Calculated properties

[rev-vdW-DF2] the reaction SiH2I2* → SiH2I* + I* on Si-terminated IrSi(011) (axes b < a < c) precovered with 5.1 F per nm², 1.57 nm² cell (remark: this method missed its lab check on clean surfaces' barriers; it may split as it lands): activation barrier from the adsorbed reactant = 0.53 eV
[r²SCAN+rVV10//rev-vdW-DF2] reaction Rh(acac)(cod)* → Rh(CH3C(O)CHC(CH2)O)(cod)* + H* on Rh(100), acac: acetylacetonate, cod: 1,5-cyclooctadiene (remark: the same calculation in rev-vdW-DF2 missed its lab check): activation barrier from the adsorbed reactant = 0.49 eV, energy of the transition state relative to the gas-phase reactant = -3.51 eV
[RPBE//rev-vdW-DF2] reaction N2H4* → 2 NH2* on Ir(211) precovered with 1.6 (MeCp) per nm², slab cell with a surface area of 1.82 nm²: activation barrier from the adsorbed reactant = 0.10 eV, reverse activation barrier from the separately adsorbed products = 2.64 eV
[optB88-vdW//rev-vdW-DF2] the reaction SiH2Cl2* → SiH2Cl* + Cl* on Si-terminated Mo3Si(110) precovered with 8.9 Si per nm², 1.35 nm² cell (remark: the same calculation in rev-vdW-DF2 missed its lab check on clean surfaces' barriers): activation barrier from the adsorbed reactant = 0.69 eV, reverse activation barrier from the separately adsorbed products = 1.40 eV, energy of the transition state relative to the gas-phase reactant = 0.14 eV
[rev-vdW-DF2] the reaction Ta(N(CH3)2)4(NH3)* → Ta(N(CH3)2)3(NH3)* + N(CH3)2* on N-terminated ε-TaN(10-11) (remark: this method missed its lab check): activation barrier from the adsorbed reactant = 0.35 eV
[RPBE//rev-vdW-DF2] reaction AlH(Cp)* → AlH* + (Cp)* on Al-terminated D023-ZrAl3(110): activation barrier from the adsorbed reactant = 0.49 eV
[RPBE//rev-vdW-DF2] reaction AlH(iPr-amd)* → Al(iPr-amd)* + H* on Al-terminated Ni2Al3(10-11), iPr-amd: N,N'-diisopropylacetamidinate (remark: the top lies below the separated reactants or products): activation barrier from the adsorbed reactant = -0.11 eV
[rev-vdW-DF2] H loss from SiH3Cl* to give SiH2Cl* and H* on the Si-terminated (10-12) facet of TaSi2 already carrying 6.5 I adatoms per nm², slab cell with a surface area of 1.53 nm² (remark: this method missed its lab check on clean surfaces' barriers; the surface itself rearranges; an adsorbed state may be short-lived; the barrier may be far too high, as the path may not begin at the reactant's lowest pose; the layer rearranges into a higher form than its reference, and a lower one may exist; the search may have missed a lower arrangement of the layer; getting through the layer probably has a higher barrier): activation barrier from the adsorbed reactant = 0.97 eV, reverse activation barrier from the separately adsorbed products = 0.16 eV
[r²SCAN+rVV10//rev-vdW-DF2] the reaction AlH3(N(CH3)3)* → AlH2(N(CH3)3)* + H* on Al/Cu-terminated θ-CuAl2(101) (remark: the same calculation in rev-vdW-DF2 missed its lab check; a bond is so stretched that an adsorbate may be little more than its pieces; the path may not begin at the reactant's pose; it probably has a faster way to split): activation barrier from the adsorbed reactant = 0.15 eV
[optB88-vdW//rev-vdW-DF2] N2O* dissociating into NO* and N* on Mo (110) precovered with 1.1 methylbenzene per square nanometre, slab cell with a surface area of 1.75 nm² (remark: the same calculation in rev-vdW-DF2 missed its lab check on clean surfaces' barriers; an adsorbed state may be short-lived; it may split as it lands; the top lies below the separated reactants or products): activation barrier from the adsorbed reactant = -0.06 eV
[RPBE//rev-vdW-DF2] dissociation of adsorbed CH3CH2I into adsorbed CH3CHI and H on W(110) (remark: the path may rise further; only an estimate, as no saddle converged; a reactant or product has no intact minimum; further bonds break past the saddle): activation barrier from the adsorbed reactant = 0.18 eV, energy of the transition state relative to the gas-phase reactant = -0.33 eV
[RPBE//rev-vdW-DF2] reaction AlI3* → AlI2* + I* on Al-terminated γ-TiAl(110) precovered with 4.4 N(CH3)2 per nm², slab cell with a surface area of 1.37 nm² (remark: the surface itself rearranges; the layer rearranges into a higher form than its reference, and a lower one may exist; the saddle has no imaginary mode on a rigid slab; the reactant is unbound in this method, so this means little): activation barrier from the adsorbed reactant = 1.73 eV
[rev-vdW-DF2] CHCHCCHCH* → CHCHCCHC* + H* on Si-terminated HfSi(210) (b < c < a) (remark: this method missed its lab check): activation barrier from the adsorbed reactant = 0.97 eV
[rev-vdW-DF2] dissociation of adsorbed AlCl3 into adsorbed AlCl2 and Cl on CH2CHCH2-precovered Al/Rh-terminated RhAl(110) (3.0 CH2CHCH2/nm²), slab cell with a surface area of 1.01 nm² (remark: this method missed its lab check on clean surfaces' barriers): activation barrier from the adsorbed reactant = 0.74 eV, energy of the transition state relative to the gas-phase reactant = -1.56 eV
[rev-vdW-DF2] AlH(CH3)2* → AlH(CH3)* + CH3* on Al-terminated Al3Ta(110) with 17.2 preadsorbed Al atoms/nm², slab cell with a surface area of 1.4 nm² (remark: this method missed its lab check on clean surfaces' barriers; the barrier may be too high, as the path starts above the reactants' lowest state): activation barrier from the adsorbed reactant = 0.39 eV, energy of the transition state relative to the gas-phase reactant = -0.76 eV, energy of the transition state less that on the clean surface, both relative to the gas = 0.43 eV
[RPBE//rev-vdW-DF2] the reaction cyclo[C(CH3)(SiI2)CHCHCHCH]* → cyclo[C(CH3)(SiI)CHCHCHCH]* + I* on Sc/Si-terminated ScSi(010) (axes c < a < b) (remark: a pose with a barely broken bond is lower; further bonds break past the saddle): activation barrier from the adsorbed reactant = 0.24 eV
[RPBE//rev-vdW-DF2] the reaction Ru(chd)(CO)3* → Ru(cyclo[CH2CHCHCHCHCH])(CO)3* + H* on Al-terminated RuAl(100) precovered with 1.2 chd per nm², 1.61 nm² cell, chd: 1,3-cyclohexadiene (remark: the reactant is unbound in this method, so this means little): activation barrier from the adsorbed reactant = 1.34 eV
[RPBE//rev-vdW-DF2] reaction Cu(CF2C(O)CHC(CF3)O)(hfac)* → Cu(hfac)* + CF2C(O)CHC(CF3)O* on Al/Cu-terminated η2-CuAl(001) (axes b < c < a), hfac: hexafluoroacetylacetonate (remark: the barrier may be too low, as DFT didn't follow the whole path): activation barrier from the adsorbed reactant = 0.10 eV
[RPBE//rev-vdW-DF2] reaction Ti(NH3)CpCl* → TiCpCl* + NH3* on N/Ti-terminated TiN(100): activation barrier from the adsorbed reactant = 0.05 eV
[RPBE//rev-vdW-DF2] the reaction CoCl2* → CoCl* + Cl* on Co/Si-terminated CoSi(100) precovered with 3.4 N(CH3)2 per nm², 1.17 nm² cell: activation barrier from the adsorbed reactant = 0.37 eV, reverse activation barrier from the separately adsorbed products = 1.10 eV, energy of the transition state relative to the gas-phase reactant = -1.14 eV, energy of the transition state less that on the clean surface, both relative to the gas = 0.96 eV
[rev-vdW-DF2] SiCl2N(CH3)2* → SiClN(CH3)2* + Cl* on the Ni/Si-terminated NiSi(010) surface (lattice parameters b < a < c) (remark: this method missed its lab check; the barrier may be too low, as DFT didn't follow the whole path): activation barrier from the adsorbed reactant = 0.21 eV
[rev-vdW-DF2] *RuCl4 → *RuCl3 + *Cl on CO*-precovered Ru(0001), 7.9 CO* nm⁻², slab cell with a surface area of 1.02 nm² (remark: this method missed its lab check on clean surfaces' barriers): activation barrier from the adsorbed reactant = 0.36 eV, energy of the transition state relative to the gas-phase reactant = -3.88 eV, energy of the transition state less that on the clean surface, both relative to the gas = 2.03 eV
[optB88-vdW//rev-vdW-DF2] SiHCl3* → SiCl3* + H* on δ-Ni2Si(100) (b < a < c), Ni-terminated, 13.4 Si nm⁻² precoverage, slab cell with a surface area of 1.05 nm² (remark: the same calculation in rev-vdW-DF2 missed its lab check on clean surfaces' barriers; the surface itself rearranges): activation barrier from the adsorbed reactant = 0.63 eV, reverse activation barrier from the separately adsorbed products = 1.81 eV, energy of the transition state relative to the gas-phase reactant = 0.05 eV
[RPBE//rev-vdW-DF2] the reaction Ti(N(CH3)2)2Cl2* → Ti(N(CH3)2)Cl2* + N(CH3)2* on Al-terminated Al3Ti(110) precovered with 5.0 C2H5 per nm², 1.4 nm² cell (remark: the barrier may be too high, as the path starts above the reactants' lowest state; the saddle has no imaginary mode on a rigid slab; the program warned about an electronic state; the layer rearranges into a higher form than its reference, and a lower one may exist; the reactant is unbound in this method, so this means little): activation barrier from the adsorbed reactant = 4.02 eV
[RPBE//rev-vdW-DF2] decomposition of adsorbed Ti(CH3)Cl3 to adsorbed Ti(CH2)Cl3 and adsorbed H on silicon-terminated C54 TiSi2(111) with 10.3 preadsorbed chlorine atoms per square nanometer, slab cell with a surface area of 1.36 nm² (remark: the surface itself rearranges; the layer rearranges into a lower form than its reference; it may split as it lands; the layer has a lower arrangement that the search missed; counts from the reactant's rearranged layer; the top may be too high, as its layer is in a higher form than the reactant's; may include a further rebuilding of the surface; the reactant is unbound in this method, so this means little): activation barrier from the adsorbed reactant = 2.61 eV
[rev-vdW-DF2] (CH3)3CNH* dissociation into CH3C(CH3)NH* and CH3* on the Hf/N-terminated HfN(100) surface (remark: this method missed its lab check): activation barrier from the adsorbed reactant = 1.37 eV
[rev-vdW-DF2] the reaction Ni(dmap)2* → Ni(dmap)* + dmap* on Al/Ni-terminated NiAl(110) precovered with 4.9 C2H5 per nm², 1.64 nm² cell, dmap: 1-dimethylamino-2-propoxide (remark: this method missed its lab check on clean surfaces' barriers; the layer rearranges into a higher form than its reference, and a lower one may exist; the saddle is mainly another motion than the bond's breaking; DFT didn't follow the whole path): activation barrier from the adsorbed reactant = 1.08 eV
[RPBE//rev-vdW-DF2] SiH3Cl* dissociation to SiH2Cl* + H* on the (112) face of Si-terminated tetragonal WSi2 carrying 4.0 N(CH3)2 per nm², slab cell with a surface area of 1.24 nm² (remark: the reactant is unbound in this method, so this means little): activation barrier from the adsorbed reactant = 1.30 eV
[r²SCAN+rVV10//rev-vdW-DF2] Pt(CO)2* → Pt(CO)* + CO* on Pt(111) (remark: the same calculation in rev-vdW-DF2 missed its lab check): activation barrier from the adsorbed reactant = 0.15 eV
[rev-vdW-DF2] reaction Co(acac)2* → Co(CH3C(O)CHC(CH2)O)(acac)* + H* on Si-terminated CoSi2(111) precovered with 8.1 H per nm², 1.49 nm² cell, acac: acetylacetonate (remark: this method missed its lab check on clean surfaces' barriers; the layer has a lower arrangement that the search missed): activation barrier from the adsorbed reactant = 0.67 eV, energy of the transition state relative to the gas-phase reactant = -1.39 eV, energy of the transition state less that on the clean surface, both relative to the gas = 0.11 eV
[RPBE//rev-vdW-DF2] the reaction CH3* → CH2* + H* on Al/Co-terminated CoAl(110) precovered with 7.7 CH3 per nm², 0.91 nm² cell (remark: the program warned about an electronic state): activation barrier from the adsorbed reactant = 0.57 eV
[RPBE//rev-vdW-DF2] the reaction Si2H6* → SiH3SiH2* + H* on Ru/Si-terminated CsCl-type RuSi(110) precovered with 3.1 PF3 per nm², 0.97 nm² cell (remark: an adsorbate has partly split; it may split as it lands): activation barrier from the adsorbed reactant = 0.67 eV